Simulation summary

formula & space group & theory & E$_f$ [eV per atom] & experimental value \\
\hline
AgBi4S7 & P-3m1 & r2SCAN+rVV10 & -0.34 & - \\
FeB-type YNi & Pnma & DFT-r2SCAN & -0.37 & - \\
hexagonal lanthanum germanide La$_5$Ge$_3$ & P6$_3$/mcm & r2SCAN+rVV10 & -0.82 & - \\
tetragonal CaMnSiH & P4/nmm & DFT-r2SCAN & -0.46 & - \\
triclinic aluminum tin tantalum sulfide Al$_4$Sn$_3$Ta$_3$S$_{20}$ & P1 & DFT-r2SCAN & -0.86 & - \\
rhombohedral Ba$_{15}$LaAcSn$_{15}$O$_{48}$ & R3 & B3LYP & -2.34 & - \\
tetragonal Rb$_2$K$_2$OCl$_2$ & I4/mmm & r2SCAN+rVV10 & -1.80 & - \\
potassium beta-gallate (KGa$_{11}$O$_{17}$) & - & DFT-r2SCAN & -2.09 & - \\
Ta6Au2C3 & P-3m1 & DFT-r2SCAN & -0.54 & - \\
hexagonal rubidium hafnium nitride RbHf$_5$N$_6$ & P-6m2 & DFT-r2SCAN & -1.71 & - \\
triclinic potassium hafnium tantalum nitride KHf$_4$Ta$_2$N$_9$ & P-1 & DFT-r2SCAN & -1.54 & - \\
trigonal Mn(SO$_4$)(SeO$_3$) & P-3 & r2SCAN+rVV10 & -1.34 & - \\
rhombohedral ordered MgTe$_{0.8}$Se$_{0.2}$ & R-3m & HSE06+D3 & -1.10 & - \\
cubic Zr$_2$TcFe intermetallic & Fm-3m & DFT-r2SCAN & -0.20 & - \\
monoclinic manganese palladium germanide Mn$_9$Pd$_{10}$Ge$_8$ & Cm & DFT-r2SCAN & -0.40 & - \\
monoclinic sodium bismuth oxide Na$_3$BiO$_4$ & P2/c & DFT-r2SCAN & -1.53 & formation enthalpy = -1.56 eV/atom (298 K) \\
BaMg3GeN4 & I4/m & DFT-r2SCAN & -0.86 & - \\
SrZn15S16 & Pmn21 & r2SCANh & -1.08 & - \\
monoclinic magnesium chromium oxide Mg$_2$CrO$_5$ & C2/m & DFT-r2SCAN & -2.40 & - \\
tetragonal PdSiSe$_3$ & P4/m & rev-vdW-DF2 & -0.34 & - \\
orthorhombic strontium stannate & Pnma & DFT-r2SCAN & -2.48 & - \\
ThZr2Te & P42/n & DFT-r2SCAN & -0.47 & - \\
Li6Mg5Ni14Cu4Bi16 & R-3m & r2SCAN+rVV10 & -0.11 & - \\
triclinic Bi$_5$As$_{11}$O$_{23}$ & P1 & r2SCAN+rVV10 & -1.30 & - \\
SrSnF4 & P4/nmm & r2SCAN+rVV10 & -3.36 & - \\
orthorhombic lanthanum protactinium oxide La$_3$PaO$_7$ & Cmcm & r2SCAN+rVV10 & -3.88 & - \\
Cs11TlBi4O12 & R3 & DFT-HSE06 & -1.25 & - \\
triclinic manganese iron titanium oxide MnFeTi$_2$O$_6$ & P1 & r2SCAN+U & -2.72 & - \\
LaPt4Ga & Cmmm & DFT-r2SCAN & -0.98 & - \\
monoclinic CsK$_2$B$_6$O$_{10}$Br & Cm & PBE0 & -2.45 & - \\
monoclinic copper diphosphide (CuP$_2$) & P2$_1$/c & r2SCAN+rVV10 & -0.17 & formation enthalpy = -121 kJ/mol, or -0.418 eV/atom (298 K) \\
LuMn2SiN & Cmcm & DFT-r2SCAN & -0.86 & - \\